First-principles data

| compound | space group | case | method | remark | result |
|---|---|---|---|---|---|
| MgO | Fm-3m | Sn_Mg, charge +1, spin 1/2, about Oh symmetry, nucleus: Mg with 6 O at 2.06 to 2.11 Å, 4.25 Å from the atom with the most spin, mean of 6 alike | PBEsol on HSE06 geometries | this charge is never the stable one | ²⁵Mg quadrupolar coupling constant C_Q -1.02 MHz; atomic spin population (Voronoi partitioning) 0.009 electrons |
| wurtzite AlN | P63mc | Mg on Al's site next to Mg on Al's site, charge 0, spin 1, about Cs symmetry, nucleus: Mg with 4 N at 1.99 to 2.19 Å, part of the defect, 2.19 Å from the atom with the most spin | r2SCAN on HSE06 geometries | - | ²⁵Mg quadrupolar coupling constant C_Q 19.3 MHz; atomic spin population (Voronoi partitioning) 0.021 electrons |
| rutile TiO2 | - | Mg_Ti–Vac_O center, charge -1, spin 1/2, about C1 symmetry, nucleus: Mg with 5 O at 1.95 to 2.04 Å, part of the defect, 3.38 Å from the atom with the most spin | DD-PBE0 on HSE06 geometries | - | ²⁵Mg quadrupolar coupling constant C_Q 11.4 MHz; atomic spin population (Voronoi partitioning) 0.000 electrons |
| HfZrO4 | Pc | Mg on Hf's site next to W on Hf's site, polar orthorhombic phase, Hf and Zr in alternate (001) planes, charge -1, spin 1/2, about C1 symmetry, nucleus: Mg with 6 O at 2.07 to 2.26 Å, part of the defect, 3.64 Å from the atom with the most spin | DD-PBE0 on HSE06 geometries | the sign means little, as η is near 1 | ²⁵Mg quadrupolar coupling constant C_Q -4.71 MHz |
| β-Si3N4 | P63/m | C_Si–Mg_Si center, charge -1, spin 1/2, about C1 symmetry, nucleus: Mg with 4 N at 1.94 to 2.02 Å, part of the defect, 3.24 Å from the atom with the most spin | r2SCAN on HSE06 geometries | - | ²⁵Mg quadrupolar coupling constant C_Q 6.51 MHz; atomic spin population (Voronoi partitioning) -0.002 electrons |
| monoclinic HfO2 | P21/c | Mg on Hf's site next to S on O's site, charge -1, spin 1/2, on the O site with 3 Hf at a mean 2.08 Å, about C1 symmetry, nucleus: Mg with 4 O at 1.95 to 2.21 Å and 1 S at 2.36 Å, part of the defect, 2.36 Å from the atom with the most spin | r2SCAN on HSE06 geometries | this charge is never the stable one | ²⁵Mg quadrupolar coupling constant C_Q -8.16 MHz; atomic spin population (Voronoi partitioning) 0.009 electrons |
| bixbyite In2O3 | Ia-3 | Al_In–Mg_In center, charge 0, spin 1/2, on the In site with 6 O at a mean 2.18 Å and the In site with 6 O at a mean 2.19 Å, about C1 symmetry, nucleus: Mg with 5 O at 2.01 to 2.28 Å, part of the defect, 2.6 Å from the atom with the most spin | PBEsol on HSE06 geometries | a lower, rearranged state exists | ²⁵Mg quadrupolar coupling constant C_Q -7.77 MHz; atomic spin population (Voronoi partitioning) -0.001 electrons |
| 4H-SiC | - | Al_Si–Mg_Si center, 4H polytype, charge 0, spin 3/2, on the hexagonal site of Si and the quasi-cubic site of Si, about Cs symmetry, nucleus: Mg with 4 C at 2.10 to 2.13 Å, part of the defect, 2.1 Å from the atom with the most spin | r2SCAN on HSE06 geometries | - | ²⁵Mg quadrupolar coupling constant C_Q 1.32 MHz; atomic spin population (Voronoi partitioning) 0.148 electrons |